HSE06 predicts that a two-dimensional structure of manganese iodide (MnI2) (with the lattice vectors of CrI2) has an electron affinity χ of 3.20 eV. PBE gives ScInSi2O7 (C2) a shortest Sc–neighbor distance in the first coordination shell of 2.101 angstrom and a maximum first-shell bond length around scandium of 2.198 angstrom. r2SCAN predicts that monoclinic RuCo3NiSi10 (Cm) ([010] axis strained uniaxially by -1%) has an electronic density of states near the Fermi level (within about 0.4 eV) of 0.323 states/eV per atom, an energy relative to the unstrained structure of 0.616 meV atom⁻¹ and a stress along the uniaxial loading direction (positive for tension) of -1.598 GPa. PBE predicts that monoclinic FeCo2NiB2 (Cm) ((001) in-plane biaxial strain of -1%) has a maximum first-shell bond length around nickel of 2.732 angstrom and a strain perpendicular to the (001) plane of 1.078 %. PBEsol predicts that Pt2GeSi (P4/mmm) (on the lattice of Ru2GeSi) (remark: doubtful) has a mean carrier speed at the Fermi energy of 10.22 10⁵ m/s. AM05 gives L12 Fe3Pt (under an applied pressure of 3 GPa) a magnetic moment per atom of 2.03 μ_B/atom. In the lab, Fe3Pt (Cu3Au (L1_2) type, ordered, Pm-3m) at ambient pressure shows a saturation moment per atom of 2.2 μB (extrapolated to 0 K, magnetization). r2SCAN predicts that triclinic SrP2Cr2O8 (P1) has a magnetic moment per atom of 0.61 μ_B/atom. SCAN gives cubic CdAg2Ge (Fm-3m) an enthalpy of formation of 0.15 eV per atom. PBEsol predicts that ZrTaC2 (R-3m) has a volume per atom of 11.7 A^3/atom. PBE gives rhombohedral LiCuBi2S6 (R3) ((0001) in-plane biaxial strain of +2.4%) an electronic density of states near the Fermi level (within about 0.2 eV) of 0.828 states/eV per atom, an energy relative to the unstrained structure of 4.761 meV atom⁻¹ and an average in-plane stress (tensile positive) of 1.363 GPa. PBEsol predicts that tetragonal KNaNiF4 (I4mm) ([110] axis strained uniaxially by -1%) has a max. atomic spin moment m_s of 1.706 μ_B, an energy relative to the unstrained structure of 0.357 meV atom⁻¹ and a stress along the uniaxial loading direction (positive for tension) of -0.580 GPa. r²SCAN+rVV10 predicts that VS2 (R3m) has a magnetic moment per atom of 0.31 μ_B/atom. PBE gives tetragonal Zr5SiN8 (I-4) (remark: doubtful: it includes the strain energy of another functional's geometry) an enthalpy of formation of -1.28 eV per atom. HSE06 predicts that cubic KO4Cl (F-43m) has a calculated energy band gap of 6.87 eV. Measurements on KO4Cl (Pnma) find a band gap of 6.0 eV (approximate value). PW91 gives monoclinic SnSiO4 (P21) ((001) in-plane biaxial strain of +3%) a calculated energy band gap of 3.13 eV. PET-OMat-S (machine-learned potential) predicts that rhombohedral Zr3Sn3N8 (R-3m) (remark: without LO-TO splitting) has a highest-frequency Γ mode without LO–TO splitting of 750 cm^-1. PBE gives orthorhombic Au4In3Sn (Pmm2) (under uniaxial strain of -3.6% in the [001] direction, other dimensions fixed) (remark: doubtful) an energy relative to the unstrained structure of 10.37 meV atom⁻¹. r2SCAN gives HgZn2S3 (P3m1) (-0.5% biaxial strain in the (0001) plane) a hole eff. mass (directional harmonic avg.) of 0.454 m0, an energy relative to the unstrained structure of 0.436 meV atom⁻¹ and an average in-plane stress (tensile positive) of -0.544 GPa. rev-vdW-DF2 gives hexagonal GeSb4Te7 (P-3m1) (+3% biaxial strain in the (0001) plane) a strain perpendicular to the (0001) plane of -3.150 %. vdW-DF-C09 gives Ti4W2AlSn (R-3m) a volume per atom of 16.3 A^3/atom. PET-OMAD-S (machine-learned potential) gives trigonal PdPtSbAs (P3m1) a shear modulus (VRH average) of 17.82 GPa, a Young's modulus E in the Hill approximation of 51.07 GPa, an elastic tensor component C11 of 148.8 GPa, an elastic tensor component C12 of 109.1 GPa, an elastic tensor component C13 of 110.8 GPa and an elastic tensor component C33 of 199.7 GPa. GLLB-SC predicts that tetragonal LiBaGaP2 (I-4m2) ([001] axis strained uniaxially by +2%) has a hole eff. mass (directional harmonic avg.) of 0.327 m0. LAK gives tetragonal Co3Ag (I4/mmm) (in the ferromagnetic phase) a magnetic moment per atom of 1.47 μ_B/atom. MACE-MPA-0+D3(BJ) (machine-learned potential) gives wolframite-type scandium tantalate a volume per atom of 11.8 A^3/atom.